Calculated properties

r²SCAN+rVV10 gives BaO6SrTi2 (P4/mmm, No. 123) (remark: with most of the surface rearranged) an equilibrium crystal shape (ECS) elongation of 1.06, a flatness of the crystal's equilibrium form of 1, a surface area fraction of the dominant form on the equilibrium crystal shape of 67 %, a weighted surface energy of the Wulff shape of 1.36 J m⁻², a nanoparticle formation energy (size 5 nm) of -3.373 eV/atom and a degree of sphericity of the equilibrium crystal habit of 0.949. r²SCAN+rVV10 predicts that Rb2CuTaS4 (Fddd) has an equilibrium crystal shape (ECS) elongation of 2.53, a flatness of the crystal's equilibrium form of 1.214, a surface area fraction of the dominant form on the equilibrium crystal shape of 44 %, a weighted surface energy of the Wulff shape of 0.29 J m⁻², a nanoparticle formation energy (size 5 nm) of -1.196 eV/atom and a degree of sphericity of the equilibrium crystal habit of 0.81.